Simulation summary

1. Ta(NtBu)(NEt2)3 adsorbed on bare MgO(100), 0.57 intact molecules per nm²: RPBE-D3//r²SCAN+rVV10 (remark: not checked against measurements) adsorption energy E_ads (negative = exothermic) -1.59 eV
2. CH2NH on Si-terminated Mo5Si3(110): optB88-vdW//rev-vdW-DF2 (remark: the same calculation in rev-vdW-DF2 missed its lab check) E_ads (negative if bound) -2.23 eV, ΔEf (vs. CH4(g), NH3(g), H2(g)) 0.12 eV
3. CpH adsorbed on N-terminated ε-TaN(10-11): RPBE//rev-vdW-DF2 (remark: the same calculation in rev-vdW-DF2 missed its lab check) E_ads (negative if bound) -1.21 eV, ΔEf [CH4(g)/H2(g) reference] 5.29 eV
4. SiMe2(NMe2)2 adsorbed on 4H-SiC(0001), with one OH on each top Si atom, 1.02 intact molecules per nm²: rev-vdW-DF2//r²SCAN+rVV10 (remark: not checked against measurements; an idealized termination) adsorption energy E_ads (negative = exothermic) -0.51 eV
5. SiH3(NMe2) adsorbed on Si(100)-(2×1), with one Cl on each dimer atom, 0.85 intact molecules per nm²: RPA@PBEsol//r²SCAN+rVV10 (remark: not checked against measurements) adsorption energy E_ads (negative = exothermic) -0.23 eV
6. H2O on free-standing single-layer h-BN, 0.74 intact molecules per nm²: CCSD(T)-corrected RPA+rSE//r²SCAN+rVV10 (remark: not checked against measurements) adsorption energy E_ads (negative = exothermic) -0.11 eV
7. AsH3 on fluorinated alpha-Al2O3(0001) with 15.3 bridge-bonded F per nm², 0.73 intact molecules per nm²: HSE06-D3//r²SCAN+rVV10 (remark: not checked against measurements) adsorption energy E_ads (negative = exothermic) -0.24 eV
8. O2 adsorbed on fluorinated monoclinic HfO2(-111), with 18.3 F per nm², coverage 0.76 per nm², intact: rev-vdW-DF2//r²SCAN+rVV10 (remark: not checked against measurements; the surface is metastable, as it has a lower form) adsorption energy E_ads (negative = exothermic) -0.10 eV
9. H2O adsorbate on the (010) face of fluorinated β-Ga2O3, 2.9 terminal F/nm² and 8.7 bridging F/nm², 0.73 intact molecules per nm²: rev-vdW-DF2//r²SCAN+rVV10 (remark: not checked against measurements; the surface is metastable, as it has a lower form) adsorption energy E_ads (negative = exothermic) -1.48 eV
10. TiCl4 adsorbed on bare ZrN(100), coverage 0.73 per nm², intact: vdW-DF2 (remark: the same calculation in r2SCAN+rVV10 missed its lab check) adsorption energy E_ads (negative = exothermic) -4.76 eV
11. HexSH adsorbed on bare α-MoO3(010), coverage 0.77 per nm², intact: HSE06-D3//r²SCAN+rVV10 (remark: not checked against measurements; the gap nearly closes, so it's sensitive to the cell and method) adsorption energy E_ads (negative = exothermic) -0.57 eV
12. AlEt3 adsorbed on hydroxylated hexagonal La2O3(0001), with 10.0 OH per nm², coverage 0.83 per nm², intact: ωB97M-V//r²SCAN+rVV10 (remark: not checked against measurements; one of several forms of this termination; counts from the monomer, though the vapour can be largely dimers; the surface is metastable, as it has a lower form) adsorption energy E_ads (negative = exothermic) -2.45 eV
13. MoOCl4 adsorbed on the Si-terminated (112) surface of tetragonal MoSi2 precovered with Si at 16.9 nm⁻², simulation cell of 1.24 nm² in the surface plane: rev-vdW-DF2 (remark: this method missed its lab check on clean surfaces; the surface itself rearranges; the layer rearranges into a lower form than its reference; the layer has a lower arrangement that the search missed) E_ads (negative if bound) -2.70 eV
14. N2H4 adsorbed on bare Ru(0001), coverage 0.99 per nm², intact: vdW-DF2 (remark: the same calculation in r2SCAN+rVV10 missed its lab check) adsorption energy E_ads (negative = exothermic) -1.16 eV
15. N,N'-dimethyl-2,4-pentanediimine (enamine) adsorbed on α-cristobalite SiO2(101) with 4.9 single silanols per nm², 0.61 intact molecules per nm²: RPBE-D3//r²SCAN+rVV10 (remark: the same calculation in r2SCAN+rVV10 missed its lab check; at best metastable, as a reacted form is lower in r2SCAN+rVV10) adsorption energy E_ads (negative = exothermic) -1.08 eV
16. SiMe3F adsorbed on bare Ge(100), with buckled dimers (p(2×2)), 0.78 intact molecules per nm²: RPBE-D3//r²SCAN+rVV10 (remark: the same calculation in r2SCAN+rVV10 missed its lab check) adsorption energy E_ads (negative = exothermic) -0.36 eV